First-principles data

| formula | system | functional | remark | result |
|---|---|---|---|---|
| phosphosilicate glass with one P to eight Si (modelled as Si32P4O74) | reaction P-O + HF → P-F + H-O of one molecule with one P-O bond, at one 1.55 Å bond picked as typical, with the attacked P bonded to 4 O, and the leaving O to 1 P and 1 Si at an angle of 147° to the bond | r2SCAN+rVV10 | this method missed its lab check on reaction energies; the glass is a bond-switching model | E(product) − E(empty glass) − E(free molecule) -0.15 eV |
| the reaction SiHCl3* → SiHCl2* + Cl* on Si-terminated C49-TiSi2(021) (axes a < c < b) | - | rev-vdW-DF2 | not checked against measurements | ΔE of reaction with adsorbates at infinite separation -1.27 eV |
| H-terminated AlN(0001)-(2×2) with N adatoms | reaction SiH4(g) + H* → SiH3* + H2(g) (exchange with a surface group; the molecule's H atom bonds to the surface group's H atom, and the rest of the molecule stays on the surface) at a surface N adatom, cell cross-section 1.00 nm² parallel to the surface | rev-vdW-DF2//r2SCAN+rVV10 | not checked against measurements; other bonds change too; the product isn't quite the equation's | E(separated products) − E(separated reactants) 2.23 eV; product desorption energy 0.09 eV |
| Si₃H₈* -> SiH₃SiHSiH₃* + H* on RhSi(011) with the MnP structure, Si-terminated, in the b < a < c setting | - | rev-vdW-DF2 | not checked against measurements; an adsorbate has partly split | ΔE of reaction with adsorbates at infinite separation -1.17 eV |
| loss of one Cl atom from adsorbed Ti(CH₃)Cl to the surface, forming Ti(CH₃)* and Cl*, on Al-terminated Al₃Ti(110) | - | r2SCAN+rVV10//rev-vdW-DF2 | this method puts whole depositions too far uphill | ΔE of reaction with adsorbates at infinite separation 0.77 eV |
| Mo(NH₂)(HF)F₅* dissociation to Mo(NH₂)F₅* + HF* on β-Mo₂N(001) (Mo/N termination) | - | r2SCAN+rVV10//rev-vdW-DF2 | this method puts whole depositions too far uphill; may include the slab's own magnetism | ΔE of reaction with adsorbates at infinite separation -0.03 eV |
| amorphous SiO₂ surface bearing 4.1 OH groups per nm² | reaction [CH3O3S]* + MoO2Cl2 → Cl* + [CH3O3S]MoO2Cl at a full inhibitor layer of methanesulfonic acid (bound by MeSO3H + OH* → CH3SO3* + H2O; 3.4 per nm²), cell footprint 1.45 nm² | optB88-vdW//r2SCAN+rVV10 | not checked against measurements; one patch of a glass that a learned potential made; the slab has a lower form | adsorbed-product state energy with respect to the isolated reactants -0.11 eV; E(separated products) − E(separated reactants) 0.74 eV |
| otherwise H-covered Si(001)-2×1 | reaction InCl3(g) → InCl2* + Cl* (dissociative adsorption) at the two atoms of one dimer (bare Si and bare Si), 2.36 nm² cell | HSE06-D3(BJ)//r2SCAN+rVV10 | not checked against measurements | ΔE_rxn (separated reactants → product) -3.26 eV |
| reaction acac* + HI* → Hacac* + I* on Mo(110) | Hacac: acetylacetone (enol), acac: acetylacetonate | optB88-vdW//rev-vdW-DF2 | not checked against measurements | ΔE of reaction with adsorbates at infinite separation -1.08 eV |
| Si₀.₅Ge₀.₅(100) 2×1 with a single F bonded to each dimer atom | etch step (*Ge)SiF3 + H(g) → *Ge• + SiHF3(g) (H• breaking the last Si-Ge back bond, from the Si side; once the site has reacted with 2 F2), initial bond lengths at one Si site: Si–F 1.56, 1.59, 1.59 Å, Si–Ge 2.36 Å, cell area 1.22 nm² | HSE06-D3(BJ)//r2SCAN+rVV10 | not checked against measurements; its electronic state is in doubt; one random arrangement of the alloy | reaction energy with products still adsorbed, relative to the separated reactants -2.12 eV; E_des of the gaseous product 0.53 eV |
| reaction Hacac* → acac* + H* on Si-terminated CoSi2(111) | Hacac: acetylacetone (enol), acac: acetylacetonate | optB88-vdW//rev-vdW-DF2 | not checked against measurements | ΔE of reaction with adsorbates at infinite separation -0.55 eV |
| AlH₂I* → AlHI* + H* on Al/Ni-terminated NiAl(110) | - | RPBE//rev-vdW-DF2 | this method puts whole depositions too far uphill | ΔE of reaction with adsorbates at infinite separation -0.26 eV |
| NH₂/NH-terminated amorphous Si₃N₄ (4.3 NH₂/nm², 4.3 NH/nm²) | reaction Hf(NEtMe)4 → HfC12H32N4* (in which the surface's N-Si bond parts; Hf(NEtMe)4 = tetrakis(ethylmethylamido)hafnium), cell footprint 2.33 nm² | ωB97M-V//r2SCAN+rVV10 | not checked against measurements; its edge-sharing tetrahedra may be unusually reactive; one patch of a glass that a learned potential made; other bonds change too; the slab has a lower form | reaction energy to the adsorbed products relative to the separated reactants (annealed surface) -2.22 eV |
| the reaction cyclo[C(C)CCC(CC)CHCH]* → cyclo[C(C)CCC(C)CHCH]* + C* on Ru(10-15) | - | RPBE//rev-vdW-DF2 | not checked against measurements | ΔE of reaction with adsorbates at infinite separation 0.16 eV |
| reaction Ir(MeCp)(chd)* + H* → Ir(chd)* + MeCpH* on Ir(111) | MeCpH: 1-methylcyclopentadiene, chd: 1,3-cyclohexadiene | rev-vdW-DF2 | this method puts whole depositions too far uphill | ΔE of reaction with adsorbates at infinite separation -2.58 eV |
| dissociation of adsorbed OH into adsorbed H and O on Rh(211) | - | optB88-vdW//rev-vdW-DF2 | not checked against measurements | ΔE of reaction with adsorbates at infinite separation 0.13 eV |
| bare Co(0001) surface | reaction butanal → C4H7O* + H* (by C-H scission), cell footprint 0.84 nm² | rev-vdW-DF2//r2SCAN+rVV10 | not checked against measurements | adsorbed-product state energy with respect to the isolated reactants -1.39 eV |
| the reaction COOH* → CO2* + H* on Co/Si-terminated CoSi(100) | - | rev-vdW-DF2 | not checked against measurements | ΔE of reaction with adsorbates at infinite separation 0.22 eV |
| amorphous HfO₂ surface bearing 6.7 OH groups per nm² | reaction O-H* + HfCp(NMe2)3 → O-Hf(C5H5)(NMe2)2* + HNMe2 (HfCp(NMe2)3 = (cyclopentadienyl)tris(dimethylamido)hafnium) at a full inhibitor layer of methanesulfonic acid (bound by MeSO3H + OH* → CH3SO3* + H2O; 4.2 per nm²), less one molecule per cell,, cell footprint 1.19 nm² | rev-vdW-DF2//r2SCAN+rVV10 | not checked against measurements; a spectator ligand has slipped on or left its metal; one patch of a glass that a learned potential made; the reference layer relaxed to a lower form | adsorbed-product state energy with respect to the isolated reactants 0.75 eV |
| bare W(110) surface | reaction MoOF4 → MoF4* + O* at a full inhibitor layer of (dimethylamino)trimethylsilane (bound by SiMe3(NMe2) → SiC5H14N* + ½ H2; 2.0 per nm²), less one molecule per cell,, cell footprint 1.48 nm² | r2SCAN+rVV10 | not checked against measurements | adsorbed-product state energy with respect to the isolated reactants -5.49 eV |
| decomposition of surface-bound CH₂C to surface CH₂ and a C adatom on Si-terminated tetragonal WSi₂(112) | - | r2SCAN+rVV10//rev-vdW-DF2 | not checked against measurements; the surface itself rearranges | ΔE of reaction with adsorbates at infinite separation 0.59 eV |
| the reaction CHNCH* → HCN* + CH* on Al/Co-terminated CoAl(110) | - | RPBE//rev-vdW-DF2 | not checked against measurements | ΔE of reaction with adsorbates at infinite separation -1.33 eV |
| bare Cu(111) surface | reaction toluidine → C7H8N* + H* (by N-H scission; toluidine = p-toluidine), cell footprint 0.88 nm² | r2SCAN+rVV10 | not checked against measurements | reaction energy to the adsorbed products relative to the separated reactants (annealed surface) -0.94 eV |
| AlBr₂_ad → AlBr_ad + Br_ad on Al-terminated γ-TiAl (110) | - | r2SCAN+rVV10//rev-vdW-DF2 | this method puts whole depositions too far uphill; the slab's lower magnetic state isn't used | ΔE of reaction with adsorbates at infinite separation 0.24 eV |
| the reaction Ti(CH3CH(CH3)O)N* + H* → TiN* + CH3CH(CH3)OH* on N/Ti-terminated TiN(100) | - | optB88-vdW//rev-vdW-DF2 | this method puts whole depositions too far uphill | ΔE of reaction with adsorbates at infinite separation 1.54 eV |
| surface reaction NH(ads) → H(ads) + N(ads) on Al-terminated RuAl(100) | - | optB88-vdW//rev-vdW-DF2 | not checked against measurements | ΔE of reaction with adsorbates at infinite separation 0.21 eV |
| conversion of RuCl₄* + SiCl₃* to RuCl₃* + SiCl₄* on the Ru/Si-terminated (110) slab of RuSi in its CsCl-type phase | - | r2SCAN+rVV10//rev-vdW-DF2 | this method puts whole depositions too far uphill | ΔE of reaction with adsorbates at infinite separation 1.08 eV |
| Si-rich hydrogenated amorphous silicon nitride (a-SiN:H, 13 at.% H, Si₅₂N₅₆H₁₆ supercell) | reaction Si-H + H2O → Si-OH + H2 of one molecule with one Si-H bond, one representative bond, length 1.48 Å, reacting Si center with 1 H and 3 N neighbors, departing H with 1 Si | rev-vdW-DF2 on r2SCAN+rVV10 geometries | the same calculation in r2SCAN+rVV10 missed its lab check on reaction energies; the glass is a bond-switching model | reaction energy ΔE (from the isolated molecule and bare glass, byproduct released as gas, negative if favorable) -1.10 eV |
| amorphous-like RuO₂ layer on Ru(0001) with 3.8 surface OH per nm² (modelling Ru's native oxide) | reaction [C2H3O2]* + Hf(NMe2)4 → NMe2* + [C2H3O2]Hf(NMe2)3* (Hf(NMe2)4 = tetrakis(dimethylamido)hafnium) at a full inhibitor layer of acetic acid (bound by AcOH + OH* → C2H3O2* + H2O; 3.8 per nm²), cell footprint 1.57 nm² | rev-vdW-DF2//r2SCAN+rVV10 | not checked against measurements; its electronic state is in doubt; one patch of a glass that a learned potential made; other bonds change too | adsorbed-product state energy with respect to the isolated reactants -1.28 eV |
| loss of one H atom from adsorbed CH₃CH₂CH₂CH₃ to the surface, forming CH₃CH₂CH₂CH₂* and H*, on Si-terminated Mo₃Si(110) | - | rev-vdW-DF2 | not checked against measurements | ΔE of reaction with adsorbates at infinite separation 0.12 eV |
| elementary step cyclo[CH(CH₃)CH₂CH₂CH₂CH₂]* → cyclo[C(CH₃)CH₂CH₂CH₂CH₂]* + H* on the Pt(111) surface | - | rev-vdW-DF2 | not checked against measurements | ΔE of reaction with adsorbates at infinite separation -0.03 eV |
| surface reaction Ta(NH₃)F₂(a) → Ta(NH₃)F(a) + F(a) on the N termination of ε-TaN(101̄1) | - | optB88-vdW//rev-vdW-DF2 | this method puts whole depositions too far uphill | ΔE of reaction with adsorbates at infinite separation -0.20 eV |